Calculated properties

Crystal & Space group & System & Functional & Result \\
\hline
BeZn$_2$STe$_2$ & No. 186 & -3% biaxial strain in the (11-20) plane & PET-OMAD-S (machine-learned potential) & lowest optical phonon at the zone centre (negative if imaginary) 24.84 cm⁻¹ \\
Cu$_2$ZnSiSSe$_3$ & No. 8 & +1.6% biaxial strain in the (001) plane, other dimensions held & HSE06 & lowest optical phonon at the zone centre (negative if imaginary) 69.66 cm⁻¹ \\
VW$_2$CN$_2$ & No. 5 & at 5 GPa & PET-OMat-S (machine-learned potential) & lowest optical phonon at the zone centre (negative if imaginary) 224.6 cm⁻¹ \\
TaCu$_2$Al & No. 225 & - & r2SCAN & lowest optical phonon at the zone centre (negative if imaginary) 149.2 cm⁻¹; electron-phonon coupling constant λ 0.438; electrons' mean free path at 300 K 5.706 nm \\
CsKCd$_2$SPo$_2$ & No. 8 & +3.6% biaxial strain in the (001) plane & HSE06 & lowest optical phonon at the zone centre (negative if imaginary) 38.68 cm⁻¹ \\
Mg$_4$Se$_3$O & No. 215 & on the lattice of Mg4Te3O & r2SCAN & lowest optical phonon at the zone centre (negative if imaginary) 101.4 cm⁻¹ \\
Cs$_2$ZrCl$_6$ & No. 164 & +0.5% uniaxial strain along [1-100] & PBEsol & lowest optical phonon at the zone centre (negative if imaginary) 40.79 cm⁻¹ \\
InNbO4 & P2/c & - & CHGNet 0.3.0 (machine-learned potential) & lowest optical phonon at the zone centre (negative if imaginary) 101.5 cm⁻¹ \\
MoGaAs & No. 129 & - & PET-OMat-S (machine-learned potential) & lowest optical phonon at the zone centre (negative if imaginary) 92.75 cm⁻¹ \\
Mg$_2$Pb$_3$S$_5$ & No. 166 & +2% uniaxial strain along [1-100], other dimensions held & PBEsol & lowest optical phonon at the zone centre (negative if imaginary) 37.05 cm⁻¹ \\
GaAl$_5$SbAs$_5$ & No. 156 & - & PBEsol & lowest optical phonon at the zone centre (negative if imaginary) 36.93 cm⁻¹ \\
CaCo$_2$Si$_2$ & No. 139 & +2.4% biaxial strain in the (001) plane & PET-MAD-S 1.6 (machine-learned potential) & lowest optical phonon at the zone centre (negative if imaginary) 200.8 cm⁻¹ \\
Pb$_2$Ge$_3$ & No. 74 & - & PBEsol & lowest optical phonon at the zone centre (negative if imaginary) 10.35 cm⁻¹ \\
BeIn$_2$SnAs$_2$P$_2$ & No. 5 & at 2 GPa & HISS+SOC & lowest optical phonon at the zone centre (negative if imaginary) 80.24 cm⁻¹ \\
TiRh2 & Cmmm & - & PET-OMAD-S (machine-learned potential) & lowest optical phonon at the zone centre (negative if imaginary) 107.0 cm⁻¹ \\
ordered Mg$_{0.25}$Cd$_{0.75}$Te & No. 156 & - & PBEsol & lowest optical phonon at the zone centre (negative if imaginary) 23.28 cm⁻¹; mean lattice thermal conductivity at 300 K 4.233 W/(m K); lattice thermal conductivity across the c axis at 300 K 4.473 W/(m K); mean lattice thermal conductivity at 300 K with a single isotope of each element 4.296 W/(m K) \\
Li$_3$InAl$_2$Te$_6$ & No. 82 & - & PET-MAD-S 1.6 (machine-learned potential) & lowest optical phonon at the zone centre (negative if imaginary) 33.69 cm⁻¹ \\
CoPdNi$_4$ & No. 65 & +2.25% biaxial strain in the (001) plane & PET-OMat-S (machine-learned potential) & lowest optical phonon at the zone centre (negative if imaginary) 126.5 cm⁻¹ \\
ordered HfSe$_{1.5}$Te$_{0.5}$ & No. 8 & at 2 GPa & rVV10 & lowest optical phonon at the zone centre (negative if imaginary) 53.93 cm⁻¹ \\
filled β-cristobalite-type CsTaN$_2$ & No. 227 & - & LDA & lowest optical phonon at the zone centre (negative if imaginary) -133.0 cm⁻¹ \\
ordered La$_3$As$_{1.5}$P$_{0.5}$ & No. 8 & +1.5% uniaxial strain along [100], other dimensions held & SevenNet-0 (machine-learned potential) & lowest optical phonon at the zone centre (negative if imaginary) 51.30 cm⁻¹ \\
PbSiC$_3$ & No. 166 & - & rVV10 & lowest optical phonon at the zone centre (negative if imaginary) -519.3 cm⁻¹ \\
CaHe$_2$SnF$_6$ & No. 225 & - & PET-MAD-S 1.6 (machine-learned potential) & lowest optical phonon at the zone centre (negative if imaginary) 44.30 cm⁻¹ \\
SrMgTl$_2$Cl$_6$ & No. 148 & - & HSE06 & lowest optical phonon at the zone centre (negative if imaginary) 28.51 cm⁻¹ \\
NbCo & No. 10 & - & PBEsol & lowest optical phonon at the zone centre (negative if imaginary) 61.12 cm⁻¹ \\
AuPO4 & I-4 & - & PBEsol & lowest optical phonon at the zone centre (negative if imaginary) 180.6 cm⁻¹ \\
Rb2PdF3Cl & Amm2 & - & PBEsol & lowest optical phonon at the zone centre (negative if imaginary) 66.78 cm⁻¹; mean electronic relative permittivity 2.549; long-wavelength refractive index (mean over directions) 1.597 \\
Sr$_4$SiGeO$_8$ & No. 22 & +2.25% shear strain between [100] and [001] & PBEsol & lowest optical phonon at the zone centre (negative if imaginary) 69.52 cm⁻¹ \\
AgNCO & No. 11 & - & rVV10 & lowest optical phonon at the zone centre (negative if imaginary) 37.54 cm⁻¹ \\
B$_4$N$_3$P & No. 6 & - & PET-OMat-S (machine-learned potential) & lowest optical phonon at the zone centre (negative if imaginary) 270.6 cm⁻¹ \\
Ti$_4$Pt$_4$SnSi$_3$ & No. 121 & - & PET-OMAD-S (machine-learned potential) & lowest optical phonon at the zone centre (negative if imaginary) 102.1 cm⁻¹; mean lattice thermal conductivity at 300 K 18.64 W/(m K); lattice thermal conductivity across the c axis at 300 K 19.74 W/(m K); lattice thermal conductivity along the c axis at 300 K 16.45 W/(m K); mean lattice thermal conductivity at 300 K with a single isotope of each element 19.08 W/(m K) \\
GaAl$_5$PAs$_5$ & No. 156 & -1.2% biaxial strain in the (0001) plane & r2SCAN & lowest optical phonon at the zone centre (negative if imaginary) 44.65 cm⁻¹; mean electronic relative permittivity 8.436; long-wavelength refractive index (mean over directions) 2.905 \\